Calculated properties

revPBE+D3(BJ) run on HgSO₄ (Pmn2₁), two-dimensional (2D) nanosheet, 1 layer finished: VBM depth below vacuum = 7.25 eV
rVV10 run on MnCl₃ (P3₂12), two-dimensional (2D) nanosheet, 2 layers (remark: not the ground state) finished: maximum atom-resolved spin moment = 3.433 μ_B
DFT (r2SCAN) run on rhombohedral graphite (C) (remark: doubtful: so small a gap may close between the k-points) finished: calculated Eg = 0.03 eV; vs experiment: C (diamond): band gap 5.47 eV (near room temperature)
PBE0@PBE run on (010)-oriented ordered Hf₀.₅Zr₀.₅O₂ surface (Pmmn), 8.9 Å film finished: VBM depth below vacuum = 6.64 eV
DFT-PBE run on VNbO₄ (Imm2) finished: V/N = 18.1 Å3/atom
DFT (LDA) run on ordered Sn₀.₃₇₅Si₀.₁₂₅Ge₀.₅ (P4̄3m) finished: D(E) averaged from about 0.4 eV below to about 0.4 eV above EF = 0.055 states/eV per atom
SevenNet-l3i5 (machine-learned potential) run on Ru₂CoNi₃Al₆ (Cmmm) finished: E_form = -0.70 eV per atom
DFT-PBE run on (100)-oriented La₂SnS₅ surface (Pbam), 4.0 Å film finished: electron affinity = 4.96 eV
DFT-PBEsol run on Nb₂STeSe₂, two-dimensional (2D) nanosheet finished: mean nearest-neighbour (NN) spacing = 2.535 angstrom, thickness excluding van der Waals radii = 3.919 angstrom, a = 6.844 angstrom, lattice constant b = 6.850 angstrom, average distance between Se and its 3 nearest neighbours = 2.592 angstrom, average distance between Te and its 3 nearest neighbours = 2.800 angstrom
r2SCAN+rVV10 run on CaCuP (P63/mmc), neutral Ca vacancy, 24-atom cell finished: D(E) averaged from about 0.4 eV below to about 0.4 eV above EF = 0.201 states/eV per atom
PBE+D3 run on (112̄0)-oriented ordered In₀.₅Ga₀.₅Sb surface (P3m1), 6.8 Å film (remark: doubtful: it includes the strain energy of another functional's geometry) finished: surface formation energy = 0.48 J/m²
DFT-PBEsol run on Ru₂NbVO₈ (Immm) finished: E_form = -1.82 eV per atom